First-principles data

Formula & Symmetry & System & Theory & Remark & E$_{surf}$ [J/m2] \\
\hline
(001)-oriented monoclinic Ga$_2$Al$_2$SiO$_8$ surface & C2/m, #12 & 22.5 Å thick film & DFT (PBEsol) & doubtful: it includes the strain energy of another functional's geometry & 2.02 \\
(010)-oriented orthorhombic SnS surface & Pnma, #62 & 6.0 Å thick film & DFT (PBEsol) & - & 0.49 \\
LiMg2 & P63/mmc & (0001) surface, 7.6 Å film & MEAM (force field) & - & 0.72 \\
TaNbP2 & Pc & (010) surface, 9.4 Å film & r2SCAN meta-GGA & doubtful: it includes the strain energy of another functional's geometry & 2.39 \\
(111)-oriented vacancy-ordered double perovskite Cs$_2$PbCl$_6$ surface & - & 18.8 Å thick film & RPBE+D3(BJ) & doubtful: it includes the strain energy of another functional's geometry & 0.21 \\
(001)-oriented tetragonal Na$_4$IrO$_4$ surface & I4/m, #87 & 4.7 Å thick film & PW91 & doubtful: it includes the strain energy of another functional's geometry & 0.52 \\
(010)-oriented orthorhombic Hf$_2$Zr$_3$N$_5$ surface & Immm, #71 & 9.1 Å thick film & DFT (PBE) & doubtful: it includes the strain energy of another functional's geometry & 1.47 \\
(110)-oriented rock-salt CdS surface & - & 9.5 Å thick film & DFT (PBEsol) & - & 0.75 \\